## Mg₄PdAg₂ (space group R3̄m, #166)
DFT-r2SCAN results
shortest Mg–Ag distance: 2.74 Å
shortest Mg–Pd distance: 2.81 Å

## Zr6SnO2F22 (space group P63mc)
DFT-r2SCAN results
shortest Zr–O distance: 2.05 Å
shortest Zr–F distance: 2.07 Å
shortest Sn–F distance: 2.34 Å
NN F–F separation: 2.41 Å

## Sr3Si5 (space group Cmcm)
DFT-r2SCAN results
NN Si–Si separation: 2.44 Å
shortest Sr–Si distance: 3.19 Å

## NiAu₂InO₆ (space group C2/c, #15)
r²SCAN+U results
shortest Ni–O distance: 1.88 Å
shortest Au–O distance: 1.97 Å
shortest In–O distance: 2.16 Å

## LiBaLaTeO₆ (space group F4̄3m, #216)
DFT-r2SCAN results
shortest Te–O distance: 1.92 Å
shortest Li–O distance: 2.08 Å
shortest Ba–O distance: 2.83 Å
shortest La–O distance: 2.83 Å

## Ba2MnInTe5 (space group Cmc21)
r²SCAN+rVV10 results
shortest Mn–Te distance: 2.72 Å
shortest In–Te distance: 2.74 Å
shortest Ba–Te distance: 3.41 Å

## NiPtSn₂ (space group P3̄m1, #164)
DFT-r2SCAN results
shortest Ni–Pt distance: 2.62 Å
shortest Ni–Sn distance: 2.63 Å

## UNbO₅ (space group P222₁, #17)
r²SCAN+U results
shortest Nb–O distance: 1.76 Å
shortest U–O distance: 2.05 Å